[HSE] intermetallic Mg3Ir2Cu in Cmmm, No. 65: bulk modulus = 125 GPa
[SevenNet-l3i5 (machine-learned potential)] nickel aluminum silicide Ni2AlSi in Fm-3m, No. 225 (remark: without LO-TO splitting): highest zone-center phonon frequency = 328 cm⁻¹
[LDA] tin lead silicide Sn2Pb5Si in P3m1, No. 156: calculated band gap = 0.00 eV
[vdW-DF3-opt2] intermetallic Ti2Ni2InBi in I-42d, No. 122: hole mass (harmonic mean over directions) = 0.917 m_e
[LDA] CaGaAlSe2S2 in P21, +1.6% biaxial strain in the (010) plane: calculated band gap = 1.17 eV
[HSE] BaSnBiTaO6 in Cm, No. 8: calculated smallest direct gap = 3.567 eV
[r²SCAN] ordered Ta0.5Nb0.5WMo4 in P-1, No. 2, +2.4% (100) biaxial strain, out-of-plane dimension fixed: density of states within about 0.4 eV of the Fermi level = 0.483 states/eV per atom, energy relative to the unstrained cell = 33.23 meV/atom, mean in-plane stress, positive in tension = 13.07 GPa
[GGA-PBEsol] intermetallic TiNb5Fe4Pd2 in I4/mmm, No. 139: density of states within about 0.4 eV of the Fermi level = 0.845 states/eV per atom, shear modulus (Hill average) = 83.80 GPa, Young's modulus (Hill average) = 223.0 GPa, highest zone-centre vibration of the computed cell = 334.3 cm⁻¹, energy of mixing from Ti3Fe2Pd and Nb3Fe2Pd in the P4/mmm structure = -29.72 meV/atom, Poisson's ratio (Hill average) = 0.331
[LDA+SOC] MoPd3 in R-3m: calculated band gap = 0.00 eV
[rVV10] Li2ReBr2Cl4 in P-1, No. 2 (remark: not the ground state): net magnetic moment = 0.33 μB per atom
[PET-MAD-S 1.6 (machine-learned potential)] tantalum titanium aluminum nitride Ta2TiAlN2 in P4/nmm, No. 129: lowest optical phonon at the zone centre (negative if imaginary) = 59.82 cm⁻¹
[GFN1-xTB (tight binding)] ordered Si0.625Ge0.375 in P-43m, No. 215: energy of mixing from Ge and Si in the Fd-3m structure = -67.09 meV/atom
[PET-OMat-S+D3(BJ) (machine-learned potential)] BN in F-43m, -0.5% uniaxial strain along [111]: mean lattice thermal conductivity at 300 K = 824.7 W/(m K), lattice thermal conductivity across the c axis at 300 K = 810.8 W/(m K), lattice thermal conductivity along the c axis at 300 K = 852.3 W/(m K), mean lattice thermal conductivity at 300 K with a single isotope of each element = 1685 W/(m K) [lab value: unstrained BN (cubic, F-43m): thermal conductivity = 600 W/(m K) (300 K); unstrained BN (zinc blende, F-43m): thermal conductivity = 7.4 W/(cm K) (300 K, highest experimentally achieved)]
[AM05] calcium ruthenium nitride Ca4RuN4 in P-1, No. 2 (remark: doubtful: it includes the strain energy of another functional's geometry): formation energy = -0.87 eV per atom
[r2SCAN+rVV10] NaHSe in I4mm: density = 2.746 g/cm³, mean distance to the nearest neighbour = 1.804 Å, lattice constant a = 4.190 Å, lattice constant c = 7.093 Å, mean distance from the Na site to its 10 nearest neighbours = 3.018 Å
[PET-OMAD-S (machine-learned potential)] intermetallic AlLaAgIn in F-43m, No. 216 (remark: without LO-TO splitting): highest zone-center phonon frequency = 149 cm⁻¹
[r²SCAN] Ag2GeSeTe2 in Cmc21, No. 36: formation energy = -0.12 eV per atom
[SevenNet-0 (machine-learned potential)] Cu2Al in I4/mmm (remark: without LO-TO splitting): highest zone-center phonon frequency = 278 cm⁻¹
[PET-MAD-S 1.6 (machine-learned potential)] Cd7HgS8 in P3m1: formation energy = -0.76 eV per atom
[r²SCAN] Ga6P2As3Sb in P-4m2, on the lattice of In6P2As3Sb (remark: without LO-TO splitting): highest zone-center phonon frequency = 282 cm⁻¹
[r²SCAN] Zn2SnSeS3 in Cm, No. 8: formation energy = -0.72 eV per atom
[MACE-MPA-0 (machine-learned potential)] NaTlSSe in I212121, No. 24 (remark: doubtful: it relaxed to a cell whose proportions differ from the given one's by over 8%): formation energy = -0.56 eV per atom
[r²SCAN] Al2AsSb in R3m, +1% uniaxial strain along [11-20]: energy relative to the unstrained cell = 0.776 meV/atom, uniaxial stress, positive in tension = 0.953 GPa
[TM] K2MgZnSTe2 in Cm, No. 8 (remark: doubtful: it includes the strain energy of another functional's geometry): formation energy = -0.99 eV per atom
[PET-MAD-S 1.6 (machine-learned potential)] In2Ge2Ga2Te5Se in Amm2: volume = 27.3 Å³ per atom
[EV93] ordered Na0.75Li0.25HS in P1, No. 1: mean electron effective mass = 0.52 electron masses
[r²SCAN] hafnium niobium nitride HfNbN2 in Pmma, No. 51: density of states within about 0.2 eV of the Fermi level = 0.420 states/eV per atom
[GGA-PBEsol] Sc4Mo2AsTe in Cmmm, No. 65: density of states within about 0.2 eV of the Fermi level = 1.126 states/eV per atom
[MACE-MPA-0 (machine-learned potential)] rubidium potassium sodium phosphide RbKNaP in F-43m, No. 216: shear modulus (Hill average) = 3.77 GPa, Young's modulus (Hill average) = 10.70 GPa, elastic constant C11 = 32.90 GPa, elastic constant C12 = 16.47 GPa, elastic constant C44 = 2.10 GPa, Poisson's ratio (Hill average) = 0.419
[r²SCAN] Ti2PdPtZn2In2 in P-4m2, No. 115: volume = 16.4 Å³ per atom
[GGA-PBEsol] intermetallic BaAl5 in P6/mmm, No. 191, lattice fixed to that of BaGa5: resistivity times mean free path, ρλ (along c) = 25.59 10⁻¹⁶ Ω m²
[PET-OMat-S (machine-learned potential)] intermetallic NbCoGa2 in P4/mmm, No. 123: shear modulus (Hill average) = 65.62 GPa, Young's modulus (Hill average) = 172.1 GPa, elastic constant C11 = 234.9 GPa, elastic constant C12 = 100.3 GPa, elastic constant C13 = 125.9 GPa, elastic constant C33 = 197.1 GPa